DFT results

According to r2SCAN meta-GGA, Zr4CN (Cmmm) has a volume of 16.6 Å³ per atom.
According to GGA-PBEsol, Ag3NiCu2Sn2 (No. 38) has a volume of 15.8 Å³ per atom.
According to r2SCANh, Mg2ZnO3 (P42/mmc) has a volume of 14.4 Å³ per atom.
At the GGA-PBEsol level, Sr5Se4Te (No. 87) shows a volume of 31.0 Å³ per atom.